DFT results

Crystal  Symmetry  System  Theory  Remark  Result
vanadium digermanide  P6_222, no. 180  -  MS-PBEl  -  volume per atom 14.4 Å3/atom
MgZrTe2  P63/mmc  at 1 GPa  TM  doubtful: the gap is so narrow that the bands may be inverted  harmonic average of the effective mass of holes over crystal directions 0.653 m0
nickel dioxide  Fm-3m, no. 225  -  r²SCAN  -  electronic density of states near the Fermi level (within about 0.2 eV) 0.737 states/eV per atom; avg. Fermi velocity vF 2.770 10⁵ m/s
Bi2 In5 P1 Sb2  I-4m2, no. 119  -  MACE-MPA-0 (machine-learned potential)  without LO-TO splitting  top zone-centre optical mode 265 cm⁻¹